## GeSb2Se2Te2 (R3m)
r2SCAN results
remark: doubtful: the gap is so narrow that the bands may be inverted
electron effective mass: 0.08 electron masses